Calculated properties

Crystal	Space group	Theory	Remark	Enthalpy of formation [eV per atom]	experimental value
RbO	#71	TPSS	doubtful: it includes the strain energy of another functional's geometry	-1.01	formation enthalpy -472 kJ/mol for Rb2O2, or -1.223 eV/atom (298 K)